We ran DFT-r2SCAN on 3C-SiC:As (F-43m, 1.56% of C sites, [As] = 7.6×10²⁰ cm⁻³) (neutral dopants in a periodic supercell, undoped r2SCAN lattice parameters, without SOC) (remark: not checked against measurements) and found that its number of conduction electrons per impurity atom is 1.
When the gas-phase ion-pair formation e⁻ + SnH2(vinyl) → SnH2⁺ (as loosely held pieces) + C2H3⁻ + e⁻ is calculated with PBE0-D3(BJ)//ωB97X-D3(BJ) (remark: not checked against measurements), the thermochemical threshold at 0 K is 9.32 eV.
We ran LAK on r2SCAN geometries on an In atom (bonded to 5 O; to 6 O without the defect; 2.62 Å from the defect) at an O vacancy holding two H (charge +2; as one H on metal and a hydroxyl; the missing O was bonded to 2 In, 1 Ga and 1 Zn; nearest metals Zn at 2.0 Å, Ga at 2.1 Å, In at 2.6 Å, In at 2.7 Å and Ga at 3.3 Å) in amorphous InGaZnO4 of low density (4.75 g/cm³) (remark: such values missed their lab check, which had only other elements; a learned potential made the glass; the sign means little, as η is near 1) and found that its ¹¹⁵In quadrupole coupling C_Q (eQV_zz/h) is 211 MHz.
When wurtzite GaN co-doped with Mg (8.33% of cation sites) and Ta (4.17% of cation sites) (zero stress, one Ga42Mg4Ta2N48 special quasirandom structure (SQS)) is calculated with DFT-r2SCAN (remark: not checked against measurements), the kt^2 is 2.1 %.
We ran RPBE on Ni_Al–V_Al defect complex in NiAl3 in Pnma, #62 (remark: the same calculation in r2SCAN missed its lab check on diffusion in compounds; its lowest form is Ni vacancy plus 2 × Ni on Al's site) and found that its E_f,eff (300 °C, stoichiometric composition) is 2.12 eV.
When the germanium recoil atom in Ge in Fd-3m, #227 (struck atom bonded to 4 Ge, 20.6 eV transferred, single event, 144 atoms per cell, 0 K, initial momentum along [-1 0.19 0], 47° off the direction to a bonded atom, Ge lying 4.5 Å downrange at a lateral offset of 1.5 Å) is calculated with DFT-r2SCAN (remark: not checked against measurements), the stored defect energy after relaxation is 6.12 eV.
When the conversion of [Cu(H2O)6]²⁺ to dissolved [Cu(C3H2O4)(H2O)3] in water with uptake of one C3H2O4²⁻ and loss of 3 H2O (ligand, in any protonation state: malonate) is calculated with r2SCAN-D4/SMD//B3LYP-D4 with 12 explicit outer waters (remark: the same calculation in ωB97M-V/SMD missed its lab check; the method's mean absolute error on like measurements is 1.9 log units), the log₁₀ K_bind (25 °C) is 11.0.
We ran DFT-r2SCAN on a Zn atom (with a share of the trapped electrons; neighbours O at 1.99, 2.01 and 2.05 Å; nearest metal Zn at 2.64 Å; 1.55 Å from the defect) at an O vacancy (charge 0; the missing O was bonded to 1 In and 3 Zn; nearest metals Zn at 1.5 Å, Zn at 1.7 Å, Zn at 1.7 Å, Zn at 2.7 Å and In at 3.0 Å) in amorphous indium-zinc oxide (1:1 In:Zn) (remark: such values missed their lab check; a learned potential made the glass; it may ionize in a larger cell; includes a lasting rearrangement of the glass) and found that its ⁶⁷Zn quadrupolar coupling constant C_Q is 5.2 MHz and its quadrupolar asymmetry is 0.87.
We ran DFT-r2SCAN on a vacancy of C next to interstitial H in C in Fd-3m (in its lowest form at each charge) and found that its E(+/0) - E_VBM is 0.19 eV, its pressure coefficient of the (+1/0) transition level relative to the valence band maximum is 0 meV/GPa and its d[EC − ε(+1/0)]/dP is 5 meV/GPa.
We ran r2SCAN+rVV10//rev-vdW-DF2 on the reaction Rh(EtCp)(CO)2(g) + 37/2 O3(g) → Rh(s) + 7 CO2(g) + 2 CO(g) + 37/2 O2(g) + 9/2 H2O(g) (remark: this method missed its lab check, putting depositions too far uphill) and found that its reaction energy without zero-point or thermal corrections is -69.62 eV, its Gibbs free energy of reaction at 200 °C and 1 bar partial pressure of each gas is -77.98 eV, its Gibbs free energy of reaction at 300 °C and 1 bar partial pressure of each gas is -79.77 eV and its Gibbs free energy of reaction at 400 °C and 1 bar partial pressure of each gas is -81.51 eV.
We ran transition-state theory on RPBE//r2SCAN+rVV10 on the reaction O-Mo(NtBu)2(NMe2)* → O-MoH(NtBu)2* + MeN=CH2 (β-hydride elimination; following O-H* + Mo(NtBu)2(NMe2)2 → O-Mo(NtBu)2(NMe2)* + HNMe2; the grafted Mo is bonded to one O of the surface) on low-cristobalite SiO2(101) with 4.9 single silanol groups per square nanometre (1.63 nm² slab cell) (remark: not checked against measurements; the products lie above the transition state) and found that its log10 of k in 1/s for the activated step at a temperature of 100 °C is -18.6, its log10 of k in 1/s for the activated step at a temperature of 200 °C is -12.0, its log10 of k in 1/s for the activated step at a temperature of 300 °C is -7.6 and its log10 of k in 1/s for the activated step at a temperature of 400 °C is -4.6.
We ran RPBE//rev-vdW-DF2 on monatomic chlorine adsorbed on the Si-terminated (112) facet of tetragonal-phase MoSi2 after adsorption of 7.3 nitrogen atoms per square nanometer (simulation cell of 1.24 nm² in the surface plane) (remark: the same calculation in rev-vdW-DF2 missed its lab check on clean surfaces; the surface itself rearranges; the layer has a lower arrangement that the search missed; may include a further rebuilding of the surface) and found that its chemisorption or physisorption energy (negative if bound) is -3.40 eV and its weakening of adsorption relative to the clean surface (positive if weaker) is 0.05 eV.
We ran r2SCAN ΔSCF on r2SCAN+rVV10 geometries on a C atom (bonded to 2 H, C and Al; C-C 1.53 Å, C-Al 1.99 Å; one of 2 alike) of intact adsorbed AlEt3 on Si(100)-p(2×2) (clean, buckled dimers) (adsorption density 0.85 nm⁻²) (remark: not checked against measurements; at best metastable, as a reacted form is lower) and found that its ΔBE(C 1s) vs. C bonded to 2 H, C and Al in AlEt3(g) is -1.43 eV, its initial-state part of the C 1s shift (relative to C bonded to 2 H, C and Al in gaseous AlEt3) is 0.13 eV and its final-state (screening) part of the C 1s shift (relative to C bonded to 2 H, C and Al in gaseous AlEt3) is -1.56 eV.
We ran scalar-relativistic MP2 on the fluorine–gallium neutral-atom pair in isolation (lowest unrestricted SCF solution located) (remark: unlike r2SCAN's) and found that its net unpaired electron count at an internuclear distance of 0.8 Å is 0.00.
We ran LAK on r2SCAN geometries on an O atom (bonded to 2 In and 2 Ga; 2.99 Å from the defect) at interstitial H (charge -1; as H on metal; nearest metals Zn at 1.6 Å, In at 2.1 Å, Zn at 2.6 Å, Zn at 2.7 Å and Zn at 3.1 Å) in amorphous InGaZnO_x (In/Ga/Zn molar ratio 3/1/2) (remark: such values missed their lab check; a learned potential made the glass; usually not the lowest form at this charge) and found that its oxygen-17 quadrupolar coupling C_Q is 2.97 MHz.
When the gas-phase reaction Ru(dmbd)(CO)3 → Ru(CO)3 + dmbd (dmbd: 2,3-dimethylbutadiene) is calculated with ωB97M(2)//PBE0-D3(BJ) (remark: not checked against measurements), the reaction enthalpy ΔrH at T = 298 K is 311.2 kJ/mol.
When an adlayer of atomic I on Al/Sc-terminated Al3Sc(111) (1.16 nm² cell) is calculated with RPBE//rev-vdW-DF2 (remark: not checked against measurements), the mean reaction energy per adsorbate for forming the adlayer from I2(g), at 6.0 nm⁻² is -1.23 eV, the mean reaction energy per adsorbate for forming the adlayer from I2(g), at 6.9 nm⁻² is -1.13 eV and the mean reaction energy per adsorbate for forming the adlayer from I2(g), at 7.7 nm⁻² is -0.93 eV.
We ran r2SCAN with HSE06 band edges on a phosphorus-for-oxygen substitution in cubic Y2O3 (dopant-favourable growth limit, (Δμ_P, Δμ_O) = (-0.07, -4.01) eV with respect to the elements) (remark: an unsure finite-size correction; not checked against measurements) and found that its E_f(q = +5, EF = E_VBM) is -9.51 eV, its E_f(q = +4, EF = E_VBM) is -6.76 eV and its E_f(q = +3, EF = E_VBM) is -4.67 eV.
We ran transition-state theory on optB88-vdW//r2SCAN+rVV10 on tricarbonyl(2,3-dimethylbutadiene)ruthenium adsorbed on a full inhibitor layer of pyridine (bound by pyridine → pyridine*; 2.5 per nm²) on clean Ru(0001) (surface cell area 1.57 nm², p = 10 Pa) (remark: not checked against measurements; it binds more strongly between the inhibitors; with estimated vibrations) and found that its log10 θ_mol,eq (fractional, non-reactive) at 250 °C is -7.4.
When *Ta(NH3)F2 → *Ta(NH2)(HF)F on ε-TaN(10-11) (N-terminated) is calculated with r2SCAN+rVV10//rev-vdW-DF2 (remark: the same calculation in rev-vdW-DF2 missed its lab check; only an estimate, as no saddle converged; further bonds break past the saddle), the energy barrier for the surface reaction from the adsorbed initial state is 2.26 eV.
When the removal of one surface atom as TiO2(g) on O adsorbed on clean TiN(100), coverage 5.6 nm⁻² (lateral cell area of 0.71 nm²) is calculated with RPBE//r2SCAN+rVV10 (remark: not checked against measurements; a rebuilt layer, which a real surface needn't reach; an upper bound), the E_rem, lowest value among the sites found, any ligands sourced from the surface is 8.47 eV.
When the first intermediate in the aqueous cleavage of the Si-O bond of Si(NH2)3-OSiH3 (a cluster model of silicon oxynitride) by HF with H3O⁺ (3 further explicit waters, etchant at 1 mol/L, its parts already together, associative path; at this point: adduct) is calculated with B3LYP-D4/C-PCM, the length of the Si–O bond to the leaving group is 1.671 Å, the Si–F distance to the incoming group is 1.737 Å and the angle θ between the newly formed bond and the bond to the leaving group (LG) is 93 deg.
We ran HSE06 on r2SCAN geometries on an O atom (bonded to 2 Ga and 2 Zn; 3.95 Å from the defect) at an O vacancy (charge 0; the missing O was bonded to 2 In and 2 Ga; nearest metals In at 1.9 Å, Ga at 2.2 Å, In at 2.3 Å, Ga at 2.4 Å and In at 2.9 Å) in amorphous InGaZnO_x (In/Ga/Zn molar ratio 3/2/1) (remark: such values missed their lab check; a learned potential made the glass) and found that its oxygen-17 quadrupolar coupling C_Q is 2.15 MHz.
When a single Mo adatom on Ta(110) is calculated with transition-state theory on r2SCAN+rVV10 (remark: this method missed its lab check on barriers), the Γ_hop per path in the easiest direction at 25 °C is 110 s⁻¹, the Γ_hop per path in the easiest direction at 100 °C is 13000 s⁻¹, the Γ_hop per path in the easiest direction at 250 °C is 3.2e+06 s⁻¹ and the Γ_hop per path in the easiest direction at 400 °C is 6.8e+07 s⁻¹.